Task: estimate the r2SCAN+rVV10 result for trigonal Co2SeS3 [P-3m1, #164].
Answer: mean interband ε2 from 800 to 2500 nm 25

Q: What does r2SCAN+rVV10 give for trigonal InTiS2 [P3m1, #156]?
A: The plasma frequency is 4.35 eV, the rms Fermi velocity is 5.32 ×10⁵ m/s, the resistivity times mean free path is 15.4 ×10⁻¹⁶ Ω m², the lowest plasma frequency is 1.88 eV, the highest plasma frequency is 5.16 eV and the resistivity times mean free path along best axis is 11.2 ×10⁻¹⁶ Ω m².

Q: What does r2SCAN meta-GGA give for hexagonal K3ScGe2O7 [P63/mmc, #194]?
A: The quadrupole coupling size (Ge) is 35.3 MHz and the highest NQR line (Ge) is 5.89 MHz.

Q: What does r2SCAN meta-GGA give for Mn3FeN3 [P63/mmc]?
A: The volume is 12 Å³/atom.

Q: What does r2SCAN meta-GGA give for Ca2Pt2InSn3 [Cm]?
A: The reflectance (450 nm) is 54 %, the reflectance (550 nm) is 52 %, the reflectance (633 nm) is 52 % and the reflectance (650 nm) is 51 %.

Task: estimate the r2SCAN meta-GGA result for tetragonal LaPd8 [I4/mmm, #139].
Answer: width of hyperbolic range 0.00 eV and mean interband ε2 from 800 to 2500 nm 41

Q: What does r2SCAN meta-GGA give for trigonal Cm2CF2 [P-3m1, #164]?
A: The field gradient Vzz (C) is -0.161 ×10²¹ V/m², the field gradient's asymmetry (C) is 0.09, the field gradient Vzz (F) is 0.46 ×10²¹ V/m² and the field gradient's asymmetry (F) is 0.07.

Task: estimate the r2SCAN meta-GGA result for monoclinic Au3InSn [P21/m, #11].
Answer: colour CIELAB (L*) 88, colour CIELAB (a*) 0.00, colour CIELAB (b*) 4 and colour CIELAB (C*) 4